First-principles data

CrCo2(001) surface (Cmcm) (3.9 Å film) was studied in PBEsol+DMFT, where its largest lasting moment of a d shell in the paramagnet equals 0.669 μB, its largest instantaneous moment of a d shell equals 2.276 μB and its mass enhancement of the quasiparticles equals 1.736.
Within DFT (LDA), a neutral native Mg interstitial in Mg14GaSn (Amm2) (32-atom cell) is found to have a density of states within about 0.4 eV of the Fermi level of 0.354 states/eV per atom.
Within DFT (r2SCAN), Pt substituting for Si in NiSi2 (Fm-3m) (1 in 32) (remark: doubtful) is found to have a density of states within about 0.4 eV of the Fermi level of 0.244 states/eV per atom.
Ba4GeBr4 (C2/m) was studied in rev-vdW-DF2 (remark: doubtful: it includes the strain energy of another functional's geometry), where its energy of formation equals -1.83 eV/atom.
thortveitite-type Co2P2O7 was studied in DFT (PBEsol), where its net moment equals 0.55 μB/atom.
Within MACE-MPA-0 (machine-learned potential), HfZrCSb (P-3m1) is found to have a bulk modulus of 166 GPa.
Within DFT (LDA), BaCaMnTe3 (Cmcm) (remark: not the ground state) is found to have a largest spin moment on one atom of 4.323 μB.
Ta2VMo3 (R-3m) was studied in DFT (PBEsol), where its longitudinal speed of sound in a polycrystal equals 5.357 km/s, its transverse speed of sound in a polycrystal equals 2.521 km/s and its elastic Debye temperature equals 334.4 K.
Pd2TeSe6(11-20) surface (P-31m) (13.4 Å film) was studied in HSE12s, where its ionization energy equals 5.46 eV.
Within MACE-MPA-0 (machine-learned potential), the neutral Nb vacancy (12-fold site) in Nb6FeAs2 (P31m) (27-atom cell, from the pure elements) is found to have a defect formation energy of 1.67 eV.
Within DFT (r2SCAN), Sb substituting for S (site 2 of 5) in CdZn7S5Se3 (P3m1) (1 in 15) is found to have a lattice constant a of 3.933 Å, a lattice constant c of 25.99 Å, a mean distance from the doped site to its 4 nearest neighbours of 2.626 Å and a change in volume per atom of 1.556 %.
Within r²SCAN+SOC, the (110) surface of HfCu2In (Fm-3m) (6.7 Å film) is found to have a work function of 4.60 eV.
Within SevenNet-0 (machine-learned potential), neutral vanadium on the Se site (site 1 of 3) in Mo3VSe3Te5 (P3m1) (36-atom cell, from the pure elements) (remark: doubtful: it includes the strain energy of another functional's geometry) is found to have a defect formation energy of 3.23 eV.
Cd2SeTe (I-42d) was studied in DFT (PBEsol), where its hole mass (harmonic mean over directions) equals 0.146 m_e, its shear modulus (Hill average) equals 14.68 GPa, its Young's modulus (Hill average) equals 39.85 GPa, its elastic constant C11 equals 58.18 GPa, its elastic constant C12 equals 40.76 GPa and its elastic constant C13 equals 40.99 GPa.
B replacing N in Ti4ZnInN2 (P-6m2) (1 in 8) was studied in DFT (r2SCAN), where its substitution energy equals 2.71 eV.
Neutral P on the Ga site (site 1 of 2) in InGa2AlP4 (Amm2) (32-atom cell, from the pure elements) was studied in DFT (PBEsol), where its defect formation energy equals 2.41 eV.